Simulation summary

VWN (C2/m, no. 12) was studied in DFT (PBEsol), where its frequency of the lowest Γ-point optical mode (negative values denote imaginary frequencies) equals 108.9 cm-1, its electron-phonon interaction constant lambda equals 0.524 and its mean free path of electrons at 300 K equals 3.261 nm.
AgSr<sub>2</sub> (Pnnm, no. 58) was studied in DFT (PBEsol), where its volume per atom equals 41.5 Å³ per atom.
Within r²SCAN+rVV10, C<sub>2</sub>F<sub>6</sub>S (P2<sub>1</sub>/m, no. 11) (pressurized to 1 GPa) is found to have a calculated band gap of 5.30 eV.
Within DFT-LDA, GaCa<sub>3</sub>O (Pm-3m, no. 221) (biaxially strained by +0.8% in the (001) plane) (remark: doubtful: the k-mesh, or the interpolation on it, may be too coarse; without LO-TO splitting) is found to have a maximum zone-center phonon frequency (no LO-TO splitting) of 353 cm-1.